Computed values

Crystal; Space group; Case; Theory; Remark; Result
TlTe; I4/mcm; r2SCAN structure; r²SCAN + Boltzmann transport with a constant mean free path; "not checked against measurements; without dispersion, so weakly bound layers or chains may lie too far apart"; "transverse ordinary magnetoresistance Δρ/ρ0 (three-axis mean, B × mean free path = 100 T·nm) 4.0 %; transverse ordinary magnetoresistance Δρ/ρ0 (three-axis mean, B × mean free path = 1000 T·nm) 61 %; three-axis-averaged longitudinal orbital magnetoresistance at Bλ = 100 T·nm 1.9 %; three-axis-averaged longitudinal orbital magnetoresistance at Bλ = 1000 T·nm 15 %"
rutile-phase TiO₂; -; (110) film strained 25% of the way to the lattice of IrO2, space group P42/mnm, the ideal rutile cell's axes a ≤ b; r²SCAN+rVV10; "not checked against measurements; functionals disagree on whether it's polar; its symmetry isn't settled; one mode may be slightly unstable; undoped rutile TiO2 comes out much too soft"; ionic polarization P_ion (nominal charges) 0.0 μC/cm²
monoclinic hafnia; -; Na substitutional on Hf (NaHf), net spin 1 μB at charge -2 and 0 μB at charge -3; DD-r²SCAN; one charge is never the lowest (negative U); "triple acceptor level (−2/−3) above Ev 1.86 eV; triple acceptor level (−2/−3) below Ec 4.72 eV"
dissociative electron attachment to gas-phase Ge(SiCl₃)Cl₃ producing GeCl₃⁻ and SiCl₃; -; -; B2GP-PLYP-D3(BJ)//ωB97X-D3(BJ); not checked against measurements; Eth (thermochemical, 0 K) -0.82 eV
B4 zinc oxide; -; Ru substitutional on Zn (RuZn), charge +3, spin 1/2, about Cs symmetry, nucleus: O with 3 Zn at 1.96 to 1.99 Å and 1 Ru at 2.08 Å, 2.08 Å from the atom with the most spin; r²SCAN on HSE06 geometries; -; "¹⁷O quadrupole coupling constant -1.93 MHz; integrated spin magnetization in the atom's Voronoi volume 0.007 electrons"
MoO₂I(a) → MoOI(a) + O(a) on the Mo(110) surface with a preadsorbed oxygen density of 6.2 atoms/nm²; -; 1.12 nm² cell; r²SCAN+rVV10//rev-vdW-DF2; "this method puts whole depositions too far uphill; the layer rearranges into a higher form than its reference, and a lower one may exist"; reaction energy with each species adsorbed separately -0.86 eV
a-In–Ga–Zn–O with cation ratio In:Ga:Zn = 1:1:2; -; "Ga atom (bonded to 4 O; 3.74 Å from the defect) at interstitial H (charge -1; as H on metal; nearest metals Ga at 1.6 Å, Zn at 2.1 Å, Ga at 2.6 Å, Zn at 2.7 Å and Ga at 3.1 Å)"; r2SCAN; "not checked against measurements; a learned potential made the glass; usually not the lowest form at this charge; without the cell's charged background, about 0.2 eV higher per unit of positive charge; with the core hole its sign may differ"; "ΔEB(Ga 1s, initial state) with respect to the pristine-film Ga average -0.10 eV; initial-state ΔBE(Ga 1s) vs. the same atom without the defect -0.04 eV"
beta-silicon nitride; -; C interstitial (Cᵢ), net spin 1 μB at charge -1 and 0 μB at charge -2, in a metastable form at charge -1; r2SCAN; such barriers missed their lab check, and real ones can be far lower; ΔEb for h⁺ capture (Marcus), initial charge state -2 0.24 eV
transition state of the gas-phase abstraction Ru(EtCp)2 + CH3 → Ru(cyclo[C(CH2CH2)CHCHCHCH])(EtCp) + CH4; -; doublet path; ωB97X-D3(BJ); -; "absolute value of the imaginary frequency 1802 cm^-1; Hirshfeld charge of the first reactant fragment 0.02 e; net spin population on the first reactant fragment 0.50"
alpha-aluminum oxide; -; vacancy–N defect pair (VAl–NO), charge -1, spin 1/2, about C1 symmetry, nucleus: Al with 5 O at 1.76 to 2.10 Å and 1 N at 2.01 Å, 2.01 Å from the atom with the most spin; r²SCAN on HSE06 geometries; -; "²⁷Al CQ 5.64 MHz; integrated spin magnetization in the atom's Voronoi volume -0.006 electrons"
CaF2; Fm-3m; Ga on Ca's site; r²SCAN with HSE06 band edges; "the host's gap may be too narrow; this method missed its lab check"; "transition level (+1/−1) above Ev 5.75 eV; transition level (+1/−1) below Ec 3.70 eV"
InF₃(01-12); -; ligand transfer F* + HCl → Cl* + HF, which hands Cl to a top In atom (originally bonded to 6 F), 1.17 nm² cell; transition-state theory on r²SCAN+rVV10; this method missed its lab check on barriers; "log10 k (k in s⁻¹) at 150 °C, starting from the adsorbed state 11.6; log10 k (k in s⁻¹) at 250 °C, starting from the adsorbed state 11.8; log10 k (k in s⁻¹) at 350 °C, starting from the adsorbed state 11.9"